DFT-PBEsol gives a (110)-oriented zincblende GaN surface (4.8 Å thick layer) an ionization potential of 5.50 eV. When GaN (P63mc) is measured, the ionisation energy is 7.5 eV (p-type; sum of electron affinity and band gap).

DFT-PBEsol gives a (11-20)-oriented InGaAlP3 surface (P3m1, No. 156) (5.9 Å thick layer) an ionization potential of 5.46 eV.